MgYSn2 in I4/mmm, (100) surface, 9.0 Å film | DFT (LDA) (remark: doubtful) | density of states within about 0.2 eV of the Fermi level: 0.702 states/eV per atom